{"compound": "Hg3PbTe4", "space_group": "P-43m, #215", "system": "substitutional In on the Pb site, 1 in every 4 substituted", "method": "MACE-MPA-0 (machine-learned potential)", "substitution energy E_sub [eV]": -0.32}
{"compound": "Al3Ga3In2P8", "space_group": "Pm, #6", "system": "substitutional Pb on the Al site (site 2 of 3), 1 in every 6 substituted", "method": "r²SCAN+rVV10", "substitution energy E_sub [eV]": 2.65}
{"compound": "Ni3Sb", "space_group": "Pm-3n", "system": "Pb substituting for Sb, 1 in 8", "method": "r²SCAN+SOC", "remark": "doubtful: it includes the strain energy of another functional's geometry", "substitution energy E_sub [eV]": 1.41}
{"compound": "FKO6Te3", "space_group": "R-3, #148", "system": "substitutional Sr on the K site, 1 in every 4 substituted", "method": "r²SCAN", "substitution energy E_sub [eV]": -0.54}
{"compound": "L21 AlCo2Ta", "system": "substitutional W on the Co site, 1 in every 16 substituted", "method": "PBEsol", "substitution energy E_sub [eV]": 1.66}
{"compound": "Rh2RuZr3", "space_group": "P4/mmm, #123", "system": "substitutional Pd on the Ru site, 1 in every 4 substituted", "method": "OFR2", "remark": "doubtful: it includes the strain energy of another functional's geometry", "substitution energy E_sub [eV]": 0.30}
{"compound": "NiPdSb", "space_group": "F-43m, #216", "system": "substitutional Pb on the Sb site, 1 in every 8 substituted", "method": "PBEsol", "substitution energy E_sub [eV]": 0.85}
{"compound": "Hf3Si2", "space_group": "P4/mbm, #127", "system": "substitutional Sn on the Si site, 1 in every 12 substituted", "method": "r²SCAN+D3(BJ)+SOC", "remark": "doubtful: it includes the strain energy of another functional's geometry", "substitution energy E_sub [eV]": 1.64}